DFT results

We ran r2SCAN+U on VMo₇(P₂O₇)₈ (P1̄, no. 2) and found that its cell volume per atom is 13 Å³ per atom.
When the (12-30) surface of KMo3Te3 (P63/m) is calculated with r2SCAN+rVV10, the E_vac − E_F is 3.7 eV.
We ran r2SCAN+U on the magnesium vanadium oxide Mg₂V₄O₉ (Cc, no. 9) and found that its K_0 is 195 GPa.
When ordered Hf₂.₇₅Ti₀.₂₅O₃N₂ (Pmm2, no. 25) is calculated with DFT (r2SCAN), the K_0 is 192 GPa.
When the calcium tin oxide Ca₃Sn₂O₇ (Cmc2₁, no. 36) is calculated with DFT (r2SCAN), the density ρ is 4.99 g/cm^3, the decomposition energy ΔE_d (compound minus competing phases) is 25 meV per atom and the energy of cohesion is 5.31 eV atom⁻¹.
When the Ag-Cd compound Ag₅Cd₃ (C2/m, no. 12) is calculated with r2SCAN+rVV10, the net magnetic moment μ is 0.0 μB per atom.
When m-Co₄Al₁₃ (C2/m, no. 12) is calculated with DFT (r2SCAN), the K_0 is 132 GPa.
We ran r2SCAN+rVV10 on the indium thorium selenide In₂ThSe₃ (P2₁/m, no. 11) and found that its net magnetic moment μ is 0.0 μB per atom.
When the Pt-Cu-Zn compound Pt₃CuZn₄ (I4/mmm, no. 139) is calculated with DFT (r2SCAN), the modulus of elasticity in shear is 63 GPa and the tensile modulus is 170 GPa.
We ran DFT (r2SCAN) on Tb₅As₄Te (Immm, no. 71) (remark: 4f moments left out) and found that its net magnetic moment μ is 0.0 μB per atom.
When NiGeO₃(110) (C2/c, no. 15) is calculated with r2SCAN+U+rVV10, the E_vac − E_VBM is 7.0 eV.
We ran r2SCAN+U on the yttrium copper iron oxide Y₇Cu₁₆FeO₃₂ (C2, no. 5) (remark: the magnetic order is undecided) and found that its largest atom-resolved magnetic moment is 4.05 μ_B, its magnetization is 0.06 T and its E(lowest non-FM order) − E(FM) is -22 meV per magnetic atom.